First-principles data

α-cristobalite SiO2(101) surface with 4.9 single silanol groups/nm², reaction O-In(NMe2)2* + NH3 → O-In(NH2)(NMe2)* + HNMe2 (co-reactant's ligand exchange; following O-H* + In(NMe2)3 → O-In(NMe2)2* + HNMe2; the grafted In is bonded to one O and one OH of the surface), 1.63 nm² cell | r²SCAN+rVV10 (remark: the starting surface has a lower form) | post-step minus pre-step surface dipole moment per cell (outward positive, any released gas excluded) -0.31 e Å
Ge(111):H (1 H per top Ge), etch step (*Ge)SiH2Cl + H2O(g) → *GeH + SiH2Cl(OH)(g) (H2O breaking the last Si-Ge back bond), 1.25 nm² cell | r²SCAN+rVV10 | outward dipole moment of the cell at the TS relative to the unreacted surface 0.20 e Å | net charge on the reacting Ge atom at the transition state from Hirshfeld population analysis -0.08 e | net charge on the reacting Si atom at the transition state from Hirshfeld population analysis 0.37 e | net charge on the reacting O atom at the transition state from Hirshfeld population analysis -0.12 e | net charge on the reacting H atom at the transition state from Hirshfeld population analysis 0.12 e | post-reaction outward dipole of the simulation cell minus that of the pre-reaction surface (any gas-phase product excluded) 0.09 e Å
Si(100)-(2×1):Br with one Br per dimer atom, etch step F2(g) → F (on a further Br) + F (on the site's neighbour Br), with the surface's Si-Br parted (the first reaction of F2 near the Si-Si back bond of (*Si)2SiBr2; once the site has reacted with 1 Br2), 1.18 nm² cell | r²SCAN+rVV10 (remark: includes the strain of a crowded layer; one ligand starts as a bridge to another atom) | Δμ_z per cell (surface with adsorbed products − initial surface, z pointing out of the surface) -0.74 e Å
Ge-terminated Si(001)-2×1, otherwise clean, reaction BCl* → B* + Cl* (decomposition of an adsorbed fragment; the group's Cl moves to a surface Ge atom that is two bonds from its site) bridging the two atoms of one dimer (Ge and Ge), 2.36 nm² cell | r²SCAN+rVV10 (remark: a state with two lone dangling bonds may have a lower, spin-polarized form; the reference surface isn't in its lowest form) | dipole change Δp along the outward normal, adsorbed products vs. surface before the step -0.32 e Å